Computed values

crystal  case  theory  remark  mean ICOHP per Cl-Si bond, added Cl with 1 Si neighbors [eV]  mean ICOBI per Cl–Si bond, added Cl with 1 Si neighbours
initially bare Si0.5Ge0.5(100), with buckled dimers (p(2×2)), after adsorbing 1.6 Cl per nm²  1.23 nm² cell  r²SCAN+rVV10  from a provisional projection; one random arrangement of the alloy  -6.85  0.87